Computed values

Crystal & Space group & Case & Method & Remark & Result & experimental value \\
\hline
Sr3NbTi2O9 & Cmmm & - & mBEEF & - & near-Fermi-level density of states (DOS, window half-width ≈ 0.4 eV) 0.192 states/eV per atom & - \\
ZnGa2O4 spinel & - & Ti_Zn center, 25% Ti doping & PBEsol+DMFT & - & maximum PM-phase persistent d-shell moment 1.943 Bohr magnetons; largest instantaneous d-electron local moment 2.067 Bohr magnetons & - \\
Ba4Sr3MgSi4 & Pm & - & r2SCAN meta-GGA & - & effective mass of electrons 0.23 mₑ & - \\
ordered LaSb2O4Br0.5Cl0.5 & I4/mmm & - & r2SCAN meta-GGA & - & directionally averaged hole effective mass (harmonic mean) 0.777 mₑ; ΔE_mix vs. P4/mmm LaSb2O4Cl and P4/mmm LaSb2O4Br 1.480 meV/atom & - \\
Fe5Co3B8 & Pm & neutral v_B center (site 7 of 8), 32-atom supercell & GGA-PBEsol & - & near-Fermi-level density of states (DOS, window half-width ≈ 0.4 eV) 0.755 states/eV per atom; spin polarisation in the vicinity of the Fermi level -54.72 %; M_tot per cell 13.19 Bohr magnetons; largest single-site spin moment (m_max) 1.669 Bohr magnetons & - \\
TaNb2W2Mo & Cmmm & - & PET-OMat-S (machine-learned potential) & without LO-TO splitting & highest-frequency Γ mode without LO–TO splitting 225 cm⁻¹ & - \\
Y3Pd4Ga4 & C2/m & Pb_Ga center, 1/12 substitution & SG4 & - & near-Fermi-level density of states (DOS, window half-width ≈ 0.4 eV) 0.559 states/eV per atom & - \\
La2Au3Zn6 & P31m & neutral v_La center, 33-atom supercell & GGA-PBEsol & - & near-Fermi-level density of states (DOS, window half-width ≈ 0.4 eV) 0.536 states/eV per atom & - \\
SnGe3Se3Te & Cm & - & GGA-PBEsol & - & bulk modulus 46 GPa & - \\
ScFe2Pt9 & P4/mmm & - & BLYP & not the ground state; doubtful: it includes the strain energy of another functional's geometry & enthalpy of formation -0.45 eV per atom & - \\
Mn3Ni(10-10) surface & P63/mmc & slab thickness = 12.8 Å & DFT-LDA & doubtful: it includes the strain energy of another functional's geometry & surface energy γ 3.60 J/m^2 & - \\
BaBi2O6 & P-31m & - & r2SCANh & - & computed E_gap 2.58 eV & optical gap 2.6 eV (diffuse reflectance) \\
9R-BaRuO3 & R-3m & La substituting for Ba (site 2 of 2), 1 in 6 & r2SCAN+SOC & - & near-Fermi-level density of states (DOS, window half-width ≈ 0.4 eV) 0.564 states/eV per atom & - \\
ordered Ga0.5Al0.5P0.5Sb0.5(010) surface & Cm & slab thickness = 10.2 Å & MACE-MPA-0 (machine-learned potential) & - & surface energy γ 0.46 J/m^2 & - \\
Ta2RuCo5 & Cmmm & Ag_Ru center, 1/4 substitution & r2SCAN+rVV10 & - & ΔE_sub 1.48 eV & - \\
TiSnS2Se2 & Cm & - & HISS & doubtful: the average over energy may be far from the value at the Fermi level itself, and can even change the other way & near-Fermi-level density of states (DOS, window half-width ≈ 0.4 eV) 0.030 states/eV per atom & - \\
WC-type ZrSe & P-6m2 & - & r2SCAN meta-GGA & - & near-Fermi-level density of states (DOS, window half-width ≈ 0.2 eV) 0.099 states/eV per atom & - \\
rock salt InP & Fm-3m & Ti_In center, 1/16 substitution & r2SCAN meta-GGA & - & a 5.475 Å; ⟨dNN⟩ (dopant site, 6-fold coordination) 2.597 Å; per-atom volume change ΔV/V0 -0.917 % & - \\
La3FeAl3Si2 & P31m & Ge_Si center, 1/6 substitution & WC & - & near-Fermi-level density of states (DOS, window half-width ≈ 0.4 eV) 0.590 states/eV per atom & - \\
Mn6Co5Ga(010) surface & Cmmm & slab thickness = 12.0 Å & HSE06 hybrid DFT & - & work function 4.02 eV & - \\
Ba2Cd2As3 & C2/m & - & GGA-PBEsol & - & computed gap between the highest occupied and lowest unoccupied levels 0.048 eV & - \\
Sn2Se3 & Pnma & (001) surface, 21.4 Å film & HSE06 hybrid DFT & - & computed E_gap 0.94 eV & - \\
Nb2V3Fe & R-3m & Mn_Fe center, 1/4 substitution & MACE-MPA-0 (machine-learned potential) & - & ΔE_sub -0.13 eV & - \\
Ti2NAs & R3m & - & GGA-PBEsol & - & average volume per atom 12.5 Å^3/atom & - \\
ordered VW2.5Mo2.5 & C2/m & neutral Va_V center, 36-atom supercell & GGA-PBEsol & - & near-Fermi-level density of states (DOS, window half-width ≈ 0.4 eV) 0.556 states/eV per atom & - \\
GaAlSe3 & Cmc21 & sheet, 1 layer & TASK & - & ionization potential (IP) 6.55 eV & - \\
Mg4VN4 & P-43m & C_N center, 12.5% C doping & GGA-PBEsol & - & near-Fermi-level density of states (DOS, window half-width ≈ 0.4 eV) 0.261 states/eV per atom; spin polarisation in the vicinity of the Fermi level 56.62 %; M_tot per cell 1 Bohr magnetons; largest single-site spin moment (m_max) 0.883 Bohr magnetons & - \\
W2RuIr4Cu & P3m1 & - & GGA-PBEsol & - & average volume per atom 14.1 Å^3/atom & - \\
Cs2SeF2Cl4 & I4/mmm & neutral Cl_i center, 36-atom supercell & r2SCAN50 & - & M_tot per cell 1 Bohr magnetons; largest single-site spin moment (m_max) 0.099 Bohr magnetons & - \\
BeO & P63/m & neutral v_Be center, supercell size: 36 atoms, chemical potential limit: Be-rich & r2SCAN meta-GGA & - & defect formation enthalpy ΔHf 9.30 eV & - \\
TiVSi4 & C2/m & neutral Va_V center, 36-atom cell, chemical potentials of the pure elements & PET-OMAD-S (machine-learned potential) & - & defect formation enthalpy ΔHf 1.85 eV & - \\
TiCrIr6 & P-6m2 & neutral C_i center, 24-atom supercell & r2SCAN meta-GGA & doubtful: a missing or small moment may come from starting with too little spin, or none & near-Fermi-level density of states (DOS, window half-width ≈ 0.4 eV) 0.581 states/eV per atom & - \\